First-principles data

Within B2GP-PLYP-D3(BJ)//ωB97X-D3(BJ), the gas-phase dissociative ionization e⁻ + BH(NMe2) → B(NMe2) + H⁺ + 2 e⁻ (remark: not checked against measurements) is found to have a 0 K thermochemical threshold energy of 16.59 eV.

Within RPBE-D3//r2SCAN+rVV10, SiH4 adsorbed on AlN(0001), with OH on three in four of the top Al atoms and H2O on the rest (coverage 1.00 per nm², intact) (remark: not checked against measurements; the slab has an unscreened polarization field; the surface is metastable, as it has a lower form) is found to have an adsorption energy E_ads (negative = exothermic) of -0.21 eV.

Within r2SCAN+rVV10, Y-doped, O-deficient tetragonal ZrO2 (P42/nmc) with Y on 12.5% of cation sites and compensating vacancies on 3.12% of O sites (fully relaxed, single Zr28Y4O62 SQS) is found to have a mean optical dielectric constant of 4.95.

Si-O bond breaking by OH⁻(aq) in SiO2 modeled as a Si(OH)3-OSiH3 cluster (extra explicit waters: 2, etchant: 1 M, mechanism: associative) was studied in ωB97M-V/C-PCM//B3LYP-D4 (remark: this method missed its lab check), where its free energy of the pre-reaction complex with respect to the isolated reactants at 25 °C equals -29.8 kJ/mol, its first transition-state free energy referenced to the reactants at infinite separation (silicon–oxygen bond formation, 25 °C) equals 14.4 kJ/mol, its Gibbs free energy change for forming the intermediate adduct from the separated reactants at 25 °C equals -14.7 kJ/mol, its ΔG(isolated reactants → transition state 2) for cleavage of the Si–O bond at 25 °C equals 9.8 kJ/mol and its free energy of the product complex with respect to the isolated reactants at 25 °C equals -37.9 kJ/mol.